Calculated properties

* Mo_Al defect near the interface between amorphous Al2O3 and the amorphous InGa3Zn2O8 beneath it, layer: amorphous InGa3Zn2O8, distance from interface 1: 0.0 Å, bonded atoms: 5 O: TASK (remark: one site in one model) +2/+1 CTL referenced to the VBM of amorphous InGa3Zn2O8 1.62 eV
* bare (10-10) face of GaN, surface Ga atom (bonded to 3 N, and to N of the adsorbate; level with the adsorbate-free surface's top heavy atom; Ga-N 1.86 to 1.96 Å, Ga-adsorbate N 2.01 Å) beside intact adsorbed Sn(NMe2)4, adsorbed at an areal density of 1.01/nm²: r2SCAN ΔSCF on r2SCAN+rVV10 geometries (remark: its lab check passed, but had no case like this) Ga 2p3/2 binding energy shift relative to the substrate peak -0.01 eV, initial-state contribution to the Ga 2p3/2 core-level shift relative to the substrate peak -0.09 eV, ΔBE_final(Ga 2p3/2) vs. substrate peak 0.08 eV